Measurements on LiTaO3 (R3c) find a smallest direct gap of 4.9 eV (298 K). HSE06 predicts that ferroelectric LiTaO3 (R3c, No. 161) has a calculated smallest direct gap of 5.372 eV. HSE06@PBE gives Ga5AlN6 (Cm, No. 8) a calculated smallest direct gap of 3.573 eV.